Simulation summary

K$_{2}$NaP (potassium sodium phosphide) [F$\bar{4}$3m, cubic] by PBE0-1/3 -> theoretical band gap 2.79 eV
Mo-Al-Rh compound Mo$_{2}$AlRh [Cmmm, orthorhombic] by HISS -> theoretical band gap 0.00 eV
SrAuP [Cmc21] by HISS -> theoretical band gap 0.73 eV
O$_{2}$Ra$_{2}$Rb$_{2}$S [C2/m, monoclinic] by r²SCAN -> theoretical band gap 1.39 eV
L12 MnNi3 [Pm-3m], -1.6% biaxial strain in the (001) plane by HSE -> frequency of the lowest Γ-point optical mode (negative values denote imaginary frequencies) 205.3 1/cm
ordered BeSe$_{0.4}$Te$_{0.6}$ [I$\bar{4}$m2, tetragonal], at 12 GPa by HSE -> theoretical lowest direct band-gap energy E$_{dir}$ 2.259 eV
Sc-Hf-Ti compound ScHf$_{4}$Ti [Amm2, orthorhombic] by HSE -> theoretical band gap 0.00 eV
AlB$_{3}$P$_{2}$Sb$_{2}$ [Cmm2, orthorhombic] by LDA -> aggregate shear-wave velocity V$_{S}$ 4.072 km/s, Debye characteristic temperature from elastic data 527.5 K
Ta2MoWN4 [Amm2] by r²SCAN -> E$_{f}$ -0.82 eV atom⁻¹
TiPt2Se6 [P-3m1], at 2 GPa by HISS -> N(E) within ~0.2 eV of E$_{F}$ 0.102 states/eV per atom
VP (vanadium phosphide) [Pnma, orthorhombic] by GGA-PBEsol (remark: doubtful) -> bulk resistivity at room temperature 56.2 μΩ-cm
InGaSb2 [P-4m2], +1.8% shear strain between [110] and [001] by SOGGA -> ΔE vs. the undeformed cell 0.877 meV atom⁻¹, shear stress 0.513 GPa